Calculated properties

## trigonal Au7Ag2 [P-31m]
EAM (force field) results
bulk modulus: 153 GPa

## hexagonal Au5Al [P-62m]
PBEsol results
bulk modulus: 166 GPa

## SnPt3Te8 [P-3m1]
MACE-MPA-0 (machine-learned potential) results
bulk modulus: 53 GPa

## Na2TlNbO4 [I-42m]
MACE-MPA-0 (machine-learned potential) results
remark: doubtful: it relaxed to a cell whose proportions differ from the given one's by over 8%
bulk modulus: 27 GPa

## monoclinic Sr3IrC3P2N [Pm]
r2SCAN results
bulk modulus: 34 GPa

## hexagonal FeCo7 [P-6m2]
PBEsol results
bulk modulus: 227 GPa

## tetragonal NbPd12Al3 [P4/mmm]
SevenNet-0 (machine-learned potential) results
bulk modulus: 159 GPa

## monoclinic Hf2Zr3SSe9 [Cm]
PET-MAD-S 1.6+D3(BJ) (machine-learned potential) results
bulk modulus: 35 GPa

## trigonal HgAsP [P3m1]
PBEsol results
bulk modulus: 18 GPa

## trigonal VMo2CrN4 [P3m1]
MACE-MPA-0 (machine-learned potential) results
bulk modulus: 358 GPa

## orthorhombic AgRh3Pt5 [Fmm2]
PET-OMAD-S (machine-learned potential) results
bulk modulus: 248 GPa

## trigonal NiAgCu4 [P-3m1]
MACE-MPA-0 (machine-learned potential) results
bulk modulus: 128 GPa

## monoclinic Zr2NiGeSi [C2/m]
SevenNet-l3i5 (machine-learned potential) results
bulk modulus: 150 GPa

## CoIrPd6Zn8 [I4/mmm]
MACE-MPA-0 (machine-learned potential) results
remark: doubtful: it relaxed to a cell whose proportions differ from the given one's by over 8%
bulk modulus: 132 GPa

## rhombohedral Ba2ZnAl [R3m]
PET-MAD-S 1.6 (machine-learned potential) results
bulk modulus: 10 GPa

## GaAl3P3Bi [R3m]
GFN1-xTB (tight binding) results
bulk modulus: 57 GPa